Computed values

Formula	Symmetry	Case	Method	Remark	Result	experimental value
MgCdZnTeO<sub>6</sub>	#146	-	DFT-HSE06	-	calculated E<sub>gap</sub> 3.57 eV	-
ordered Ba<sub>0.25</sub>Ca<sub>0.75</sub>Se	#65	-	DFT-r2SCAN	doubtful	effective mass of electrons 0.42 m0	-
TiGeTe	P4/nmm	-	MACE-MPA-0 (machine-learned potential)	-	min. optical phonon freq. at Γ (imag. as negative) 103.4 1/cm	-
ordered LiIn<sub>0.5</sub>Ga<sub>0.5</sub>Te<sub>2</sub>	#82	-	DFT-HSE06	-	volume 31.6 Å3/atom	-
CuAgZnSiSTe3	P1	-0.8% biaxial strain in the (001) plane	DFT-r2SCAN	-	min. optical phonon freq. at Γ (imag. as negative) 43.81 1/cm	-
Ba<sub>3</sub>As<sub>2</sub>P<sub>4</sub>N<sub>8</sub>O<sub>6</sub>	#2	-1.2% [001] uniaxial strain	DFT-r2SCAN	-	min. optical phonon freq. at Γ (imag. as negative) 59.34 1/cm; average ε<sub>∞</sub> 3.708; polarization-averaged long-wavelength refractive index 1.926	-
LaCoGa5	P4/mmm	-	PET-OMat-S (machine-learned potential)	-	min. optical phonon freq. at Γ (imag. as negative) 61.65 1/cm	-
AgRhTe<sub>2</sub>	#166	-	DFT-PBEsol	-	min. optical phonon freq. at Γ (imag. as negative) 46.51 1/cm	-
AlCoCuNi	#47	-	MS-PBEl	-	volume 11.4 Å3/atom	-
NaAgF<sub>2</sub>	#166	-	DD-r²SCANH+SOC	-	calculated minimum vertical band gap 6.887 eV	-
HfSiO4	I41/amd	+2% biaxial strain in the (110) plane	vdW-DF-cx	-	min. optical phonon freq. at Γ (imag. as negative) 125.1 1/cm	-
MoNi<sub>2</sub>Zn	#123	-	vdW-DF-cx	-	N(E) within ~0.2 eV of E<sub>F</sub> 0.723 states/eV per atom; mean magnitude of the group velocity on the Fermi surface 3.489 10⁵ m/s	-
ordered MnS<sub>0.25</sub>Se<sub>0.25</sub>Te<sub>0.5</sub>	#160	-	PET-OMat-S (machine-learned potential)	-	min. optical phonon freq. at Γ (imag. as negative) 22.62 1/cm	-
Cd<sub>4</sub>GeS<sub>5</sub>	#139	same cell size and shape as Cd<sub>4</sub>SnS<sub>5</sub>	DFT-PBEsol	without LO-TO splitting	highest optical phonon frequency at Γ 238 1/cm	-
YInSe3	Pnma	-	DFT (LDA)	-	calculated minimum vertical band gap 0.848 eV	-
BaO	F-43m	-	evGW0@PBEsol	-	calculated E<sub>gap</sub> 3.67 eV	BaO (rocksalt, Fm-3m): band gap 4.0 eV